Simulation summary

| Compound | Space group | System | Functional | Computed band gap [eV] |
|---|---|---|---|---|
| MoRu3Ni2 | Amm2, No. 38 | uniaxial strain ε = -1% along [100] | HISS | 0.00 |
| ZnHg2SSe2 | P3m1, No. 156 | at 6 GPa | MS-B86bl | 0.00 |